DFT results

the reaction MoO2I2* + AlH2* → AlH2I* + MoO2I* on Mo(110); harmonic transition-state theory on rev-vdW-DF2 (remark: this method missed its lab check on barriers; a bond is so stretched that an adsorbate may be little more than its pieces; no saddle, and the path may rise further); 300 °C reverse rate constant per site at unit coverages, log10(k/s⁻¹) 0.6
reaction H₂O* + Cl* → HCl* + OH* on Al-terminated θ-CuAl₂(001); harmonic transition-state theory on r2SCAN+rVV10//rev-vdW-DF2 (remark: the same calculation in rev-vdW-DF2 missed its lab check on barriers); 300 °C reverse rate constant per site at unit coverages, log10(k/s⁻¹) 11.1
the reaction Pt(CH3)2(cod)* → Pt(CH3)2* + cod* on Si-terminated PtSi(011) (axes b < a < c), cod: 1,5-cyclooctadiene; harmonic transition-state theory on r2SCAN+rVV10//rev-vdW-DF2 (remark: the same calculation in rev-vdW-DF2 missed its lab check on barriers; a pose with a barely broken bond is lower; it probably has a faster way to split; DFT didn't follow the whole path; the saddle is mainly another motion than the bond's breaking); 300 °C reverse rate constant per site at unit coverages, log10(k/s⁻¹) -6.4
the reaction Si3H8* → SiH3SiH2* + SiH3* on Si-terminated MnP-type RhSi(011) (axes b < a < c); harmonic transition-state theory on RPBE//rev-vdW-DF2 (remark: an adsorbate has partly split; it probably has a faster way to split; only an estimate, as no saddle converged); 300 °C reverse rate constant per site at unit coverages, log10(k/s⁻¹) -6.4
reaction Mo(N(CH3)2)(NH)* + H* → Mo(NH)* + HN(CH3)2* on Mo/N-terminated β-Mo2N(001); harmonic transition-state theory on r2SCAN+rVV10//rev-vdW-DF2 (remark: the same calculation in rev-vdW-DF2 missed its lab check on barriers; the program warned about an electronic state; the saddle is only one stage's, and another may be higher; a much lower path may exist; DFT didn't follow the whole path); 300 °C reverse rate constant per site at unit coverages, log10(k/s⁻¹) 6.6
dissociation of adsorbed CH₃CH(CH₃)O into adsorbed CH₃C(CH₃)O and adsorbed H on the Si-terminated (021) surface of C49-TiSi₂ (indexed with a < c < b); harmonic transition-state theory on RPBE//rev-vdW-DF2 (remark: the surface itself rearranges); 300 °C reverse rate constant per site at unit coverages, log10(k/s⁻¹) 6.1
the reaction N2O* → N2* + O* on Ni(111); harmonic transition-state theory on RPBE//rev-vdW-DF2; 300 °C reverse rate constant per site at unit coverages, log10(k/s⁻¹) -14.7; log10 of the fraction of gas-phase collisions with the surface that lead to reaction at 300 °C -8.7
reaction Al(C2H5)2(EtCp)* → Al(C2H5)(EtCp)* + C2H5* on Al/Ni-terminated NiAl(110); harmonic transition-state theory on RPBE//rev-vdW-DF2 (remark: the path may not begin at the reactant's pose); 300 °C reverse rate constant per site at unit coverages, log10(k/s⁻¹) 7.8; log10 of the fraction of gas-phase collisions with the surface that lead to reaction at 300 °C -13.8
Co(CH₂CHCH)(CO)₃* dissociation into Co(CO)₃* and CH₂CHCH* on the Co/Si-terminated CoSi(100) surface; harmonic transition-state theory on optB88-vdW//rev-vdW-DF2 (remark: the same calculation in rev-vdW-DF2 missed its lab check on barriers; no saddle, as the path falls straight to the products); 300 °C reverse rate constant per site at unit coverages, log10(k/s⁻¹) 4.3
reaction of adsorbed TaI₅ with adsorbed Al to form adsorbed TaI₄ and adsorbed AlI on the Al-terminated (110) facet of Al₃Ta; harmonic transition-state theory on r2SCAN+rVV10//rev-vdW-DF2 (remark: the same calculation in rev-vdW-DF2 missed its lab check on barriers; the surface itself rearranges; close to its periodic image, so may depend on the cell's size); 300 °C reverse rate constant per site at unit coverages, log10(k/s⁻¹) 3.6
elementary step CCN* + * → C2* + N* on tetragonal MoSi₂(112) with Si termination; harmonic transition-state theory on r2SCAN+rVV10//rev-vdW-DF2 (remark: the same calculation in rev-vdW-DF2 missed its lab check on barriers; the surface itself rearranges; a much lower path may exist); 300 °C reverse rate constant per site at unit coverages, log10(k/s⁻¹) 0.7
HCOOH* → CHOH* + O* on Ru(0001) precovered with 5.9 CO/nm², slab area 1.02 × 10⁻¹⁴ cm² per cell; harmonic transition-state theory on r2SCAN+rVV10//rev-vdW-DF2 (remark: the same calculation in rev-vdW-DF2 missed its lab check on clean surfaces' barriers; an adsorbed state may be short-lived); 300 °C reverse rate constant per site at unit coverages, log10(k/s⁻¹) -0.1
surface reaction Al(CH₃)₃F* + TiF₃* → Al(CH₃)₂F* + Ti(CH₃)F₃* on the Al-terminated γ-TiAl(110) surface; harmonic transition-state theory on rev-vdW-DF2 (remark: this method missed its lab check on barriers); 300 °C reverse rate constant per site at unit coverages, log10(k/s⁻¹) 0.6
the reaction NO* → N* + O* on Si-terminated CoSi2(111); harmonic transition-state theory on rev-vdW-DF2 (remark: this method missed its lab check on barriers; the surface itself rearranges); 300 °C reverse rate constant per site at unit coverages, log10(k/s⁻¹) -3.0
dissociation of cyclic CH(SiH₃)CHCHCHCH* into (Cp)* + SiH₃* on Si-terminated TaSi₂(101̄2); harmonic transition-state theory on optB88-vdW//rev-vdW-DF2 (remark: the same calculation in rev-vdW-DF2 missed its lab check on barriers); 300 °C reverse rate constant per site at unit coverages, log10(k/s⁻¹) 4.8; log10 of the fraction of gas-phase collisions with the surface that lead to reaction at 300 °C -0.1
SiH₂CH₃* dissociation to SiHCH₃* + H* at the (110) surface of tungsten; harmonic transition-state theory on r2SCAN+rVV10//rev-vdW-DF2 (remark: the same calculation in rev-vdW-DF2 missed its lab check on barriers); 300 °C reverse rate constant per site at unit coverages, log10(k/s⁻¹) 8.3
H-transfer step H₂O₂(ad) + hfac(ad) → OOH(ad) + hfacH(ad) on the (111) facet of Rh, Hhfac: hexafluoroacetylacetone (enol), hfac: hexafluoroacetylacetonate; harmonic transition-state theory on optB88-vdW//rev-vdW-DF2 (remark: the same calculation in rev-vdW-DF2 missed its lab check on barriers; a bond is so stretched that an adsorbate may be little more than its pieces); 300 °C reverse rate constant per site at unit coverages, log10(k/s⁻¹) 8.9
TaCl₄* + NH₂* formation from Ta(NH₂)Cl₄* on the (101̄1) plane of ε-TaN with a terminating N layer; harmonic transition-state theory on r2SCAN+rVV10//rev-vdW-DF2 (remark: the same calculation in rev-vdW-DF2 missed its lab check on barriers); 300 °C reverse rate constant per site at unit coverages, log10(k/s⁻¹) 0.1
elementary step Ti(NH₃)F₄* → Ti(NH₃)F₃* + F* at the N/Ti-terminated (100) surface of TiN; harmonic transition-state theory on optB88-vdW//rev-vdW-DF2 (remark: the same calculation in rev-vdW-DF2 missed its lab check on barriers; a lower minimum than the products' lies just after the saddle); 300 °C reverse rate constant per site at unit coverages, log10(k/s⁻¹) 8.1
surface reaction SiH₂I₂* → SiH₂I* + I* on the Ni-terminated δ-Ni₂Si(100) surface (axes b < a < c); harmonic transition-state theory on optB88-vdW//rev-vdW-DF2 (remark: the same calculation in rev-vdW-DF2 missed its lab check on barriers; a pose with a barely broken bond is lower; it probably has a faster way to split); 300 °C reverse rate constant per site at unit coverages, log10(k/s⁻¹) 2.4
reaction NiCp(NO)* → Ni(Cp)* + NO* on Si-terminated NiSi2(111); harmonic transition-state theory on r2SCAN+rVV10//rev-vdW-DF2 (remark: the same calculation in rev-vdW-DF2 missed its lab check on barriers; the surface itself rearranges); 300 °C reverse rate constant per site at unit coverages, log10(k/s⁻¹) 7.5
the reaction SiI* → I* + Si* on Si-terminated NbSi2(10-12); harmonic transition-state theory on rev-vdW-DF2 (remark: this method missed its lab check on barriers; the saddle is mainly another motion than the bond's breaking); 300 °C reverse rate constant per site at unit coverages, log10(k/s⁻¹) 6.6
dissociation of adsorbed EtCpH into adsorbed EtCp and H on Co(0001), EtCpH: 1-ethylcyclopentadiene; harmonic transition-state theory on RPBE//rev-vdW-DF2; 300 °C reverse rate constant per site at unit coverages, log10(k/s⁻¹) 5.2; log10 of the fraction of gas-phase collisions with the surface that lead to reaction at 300 °C -8.1
the reaction COH* → OH* + C* on Ru/Si-terminated CsCl-type RuSi(110); harmonic transition-state theory on RPBE//rev-vdW-DF2 (remark: the surface itself rearranges; a lower minimum than the products' lies just after the saddle); 300 °C reverse rate constant per site at unit coverages, log10(k/s⁻¹) 1.2
decomposition of surface-bound RuH(PF₃)₄ to surface-bound RuH(PF₃)₃ and PF₃ on aluminum-terminated RuAl(100); harmonic transition-state theory on RPBE//rev-vdW-DF2 (remark: an adsorbate has partly split); 300 °C reverse rate constant per site at unit coverages, log10(k/s⁻¹) -14.4
the reaction CuI* + Al* → AlI* + Cu* on Cu(111); harmonic transition-state theory on RPBE//rev-vdW-DF2 (remark: close to its periodic image, so may depend on the cell's size); 300 °C reverse rate constant per site at unit coverages, log10(k/s⁻¹) 7.5
decomposition of the SiO adsorbate to O and Si adatoms on mixed Al/Ir-terminated IrAl(110); harmonic transition-state theory on RPBE//rev-vdW-DF2 (remark: only an estimate, as no saddle converged); 300 °C reverse rate constant per site at unit coverages, log10(k/s⁻¹) 10.9; log10 of the fraction of gas-phase collisions with the surface that lead to reaction at 300 °C 0.0
elementary step SiFI* → SiI* + F* at the Ni/Si-terminated (111) surface of NiSi; harmonic transition-state theory on rev-vdW-DF2 (remark: this method missed its lab check on barriers); 300 °C reverse rate constant per site at unit coverages, log10(k/s⁻¹) -1.6
reaction Ir(cod)(Cp)* → Ir(cod)* + (Cp)* on Ir(111), cod: 1,5-cyclooctadiene; harmonic transition-state theory on RPBE//rev-vdW-DF2 (remark: the saddle is mainly another motion than the bond's breaking); 300 °C reverse rate constant per site at unit coverages, log10(k/s⁻¹) -15.7; log10 of the fraction of gas-phase collisions with the surface that lead to reaction at 300 °C -19.4
reaction Si2H6* + I* → SiH3SiH2* + HI* on Si-terminated ZrSi2(021) (axes c < a < b); harmonic transition-state theory on rev-vdW-DF2 (remark: this method missed its lab check on barriers; the path may rise further; only an estimate, as no saddle converged); 300 °C reverse rate constant per site at unit coverages, log10(k/s⁻¹) 8.9
elementary step SiHI₂* + * → SiI₂* + H* on tetragonal WSi₂(112) with Si termination; harmonic transition-state theory on r2SCAN+rVV10//rev-vdW-DF2 (remark: the same calculation in rev-vdW-DF2 missed its lab check on barriers; a pose with a barely broken bond is lower; no saddle, as the path falls straight to the products); 300 °C reverse rate constant per site at unit coverages, log10(k/s⁻¹) 5.1